Calculated properties

SrIn4Sn4 (P42/nmc, #137) | r2SCAN | width of hyperbolic range 0.00 eV | mean interband ε2 from 800 to 2500 nm 88
Sc2Fe3Cu (P63/mmc, #194) | r2SCAN | width of hyperbolic range 0.00 eV | mean interband ε2 from 800 to 2500 nm 46
Hf2ZrMn (P4/mmm, #123) | r2SCAN | width of hyperbolic range 0.00 eV | mean interband ε2 from 800 to 2500 nm 50
YSc4Cu5 (P4/mmm, #123) | r2SCAN | width of hyperbolic range 0.00 eV | mean interband ε2 from 800 to 2500 nm 27
LaAu2Ge (P63/mmc, #194) | r2SCAN | width of hyperbolic range 0.00 eV | mean interband ε2 from 800 to 2500 nm 31
Ni5GeSb (P4/mmm, #123) | r2SCAN | width of hyperbolic range 0.00 eV | mean interband ε2 from 800 to 2500 nm 52
Sr2CuAu3Zn4 (P-4m2) | r2SCAN | width of hyperbolic range 0.00 eV | mean interband ε2 from 800 to 2500 nm 36
InGa5Sn4 (P4/mmm, #123) | r2SCAN | width of hyperbolic range 0.00 eV | mean interband ε2 from 800 to 2500 nm 57